C10H4N2S2 in P-1 (ε_biax = +0.5% in the (010) plane) was studied in HSE06+D3, where its longest distance from N to its first shell of neighbours equals 1.158 Å.
Within HSE06+D3, C9H8ClNO3 in P-1 (at 3 GPa) is found to have a longest distance from N to its first shell of neighbours of 1.372 Å and a change in volume of -14.82 %.
C2N2S in Pbca was studied in r2SCAN+D3(BJ), where its longest distance from N to its first shell of neighbours equals 1.157 Å.
Zr3Ti3C2N4 in Pmm2 (uniaxially strained by +2.4% along [010]) was studied in r²SCAN, where its longest distance from N to its first shell of neighbours equals 2.293 Å and its mean transverse strain equals -0.447 %.
C9H9NO2 in P-1 (ε_biax = +1.2% in the (001) plane) was studied in HSE06+D3, where its longest distance from N to its first shell of neighbours equals 1.024 Å and its strain normal to the (001) plane equals -0.457 %.
C9H3BCl4F2N2 in P-1 (under an applied pressure of 1.5 GPa) was studied in r2SCAN+D3(BJ), where its longest distance from N to its first shell of neighbours equals 1.564 Å and its change in volume equals -9.619 %.
C18H10Cl2N2O4 in P21/c (under an applied pressure of 1.5 GPa) was studied in r2SCAN+D3(BJ), where its longest distance from N to its first shell of neighbours equals 1.082 Å and its change in volume equals -7.628 %.
Within HSE06+D3, C10H14MgN4O8 in P-1 is found to have a longest distance from N to its first shell of neighbours of 1.327 Å.